Calculations on the reaction Al(CH3CH(CH2)CH3)2(Me-amd)* → Al(CH3CH(CH2)CH3)(Me-amd)* + CH3CH(CH2)CH3* on Al/Cu-terminated θ-CuAl2(101) (Me-amd: N,N'-dimethylacetamidinate) with r²SCAN+rVV10//rev-vdW-DF2 (remark: this method puts whole depositions too far uphill) yield a reaction energy at infinite separation of the adsorbed species of -0.48 eV.
Calculations on the reaction Hf(CH3O)(MeCp)2(CH3)(NH2)* + H* → Hf(CH3O)(MeCp)2(NH2)* + CH4* on Hf/N-terminated HfN(100) with r²SCAN+rVV10//rev-vdW-DF2 (remark: this method puts whole depositions too far uphill) yield a reaction energy at infinite separation of the adsorbed species of -0.76 eV.
Calculations on the reaction Al(MeCp)(CH3)* → Al(MeCp)* + CH3* on Al-terminated D023-ZrAl3(110) with optB88-vdW//rev-vdW-DF2 (remark: this method puts whole depositions too far uphill) yield a reaction energy at infinite separation of the adsorbed species of -0.05 eV.
Calculations on Si(CH₃)₃(OC(CH₃)(CHC(CH₃)(O)))* → Si(CH₃)₂(OC(CH₃)(CHC(CH₃)(O)))* + CH₃* on the Cu(111) surface with r²SCAN+rVV10//rev-vdW-DF2 (remark: not checked against measurements) yield a reaction energy at infinite separation of the adsorbed species of 0.30 eV.
Calculations on the reaction SnH2* → Sn* + H2(g) (elimination from an adsorbed fragment; the group's H leaves with one of its own H atoms) bridging neighbouring atoms of two dimers in one row (Ge and Ge) on otherwise adsorbate-free Ge(001)-(2×1) (A = 2.56 nm² per surface cell) with HSE06-D3(BJ)//r²SCAN+rVV10 (remark: not checked against measurements; a state with two lone dangling bonds may have a lower, spin-polarized form; the surface rearranged as it relaxed) yield an energy change of reaction, final state = separated products of 0.31 eV, a ΔE_rxn (adsorbed products, before desorption) of 0.21 eV and a desorption energy of the gaseous product of 0.10 eV.
Calculations on the reaction Si₂H₆* → SiH₃SiH₂* + H* on Rh(211) precovered with 1.7 hfac per nm² (1.78 nm² cell, hfac: hexafluoroacetylacetonate) with RPBE//rev-vdW-DF2 (remark: not checked against measurements; an adsorbed state may be short-lived; only a state on top of the layer, and a chemisorbed one may have been missed; it may split as it lands; the layer rearranges into a higher form than its reference, and a lower one may exist; an adsorbate has partly split; the layer has a lower arrangement that the search missed; the search may have missed a lower arrangement of the layer) yield a reaction energy at infinite separation of the adsorbed species of -2.08 eV.
Calculations on the etch step F2(g) → F (on the site's neighbour Si) + F (on the site's own Si), with the surface's Si-Si (the named bond) parted (the first reaction of F2 near the Si-Si back bond of (*GeH)(*Si)2SiH) on Si0.5Ge0.5(100)-(2×1), with one H on each dimer atom (near the site: one Si that starts bonded to Si at 2.35, Si at 2.36, Si at 2.40 and Ge at 2.41 Å, 1.22 nm² cell) with HSE06-D3(BJ)//r²SCAN+rVV10 with a ωB97M-V cluster correction (remark: not checked against measurements; one random arrangement of the alloy) yield an energy change on forming the product from the separated reactants of -7.17 eV.
Calculations on the cleavage of CH₃OH* into CH₂OH* and H* on the (101̄5) face of ruthenium predosed with 1.2 chd per square nanometre (1.69 nm² cell, chd: 1,3-cyclohexadiene) with rev-vdW-DF2 (remark: not checked against measurements) yield a reaction energy at infinite separation of the adsorbed species of -0.30 eV.